First-principles data

According to DFT (PBEsol), SnGe2 [I-4m2, tetragonal] has a mean density of states in a window of roughly ±0.2 eV centred on EF of 0.069 states/eV per atom.

At the rev-vdW-DF2 level, a (010)-oriented surface of Mg2PdAu6 [C2/m, monoclinic] (thickness t = 5.9 Å) shows a mean density of states in a window of roughly ±0.2 eV centred on EF of 0.402 states/eV per atom.

According to SOGGA, a (100)-oriented surface of RuCoNi [C2/m, monoclinic] (thickness t = 5.2 Å) has a mean density of states in a window of roughly ±0.2 eV centred on EF of 1.819 states/eV per atom, a spin polarisation of the electronic states near the Fermi level of 3.73 % and a max. atomic spin moment ms of 1.537 Bohr magnetons.

According to optPBE-vdW, Ti5Mo [P-1, triclinic] has a mean density of states in a window of roughly ±0.2 eV centred on EF of 1.266 states/eV per atom.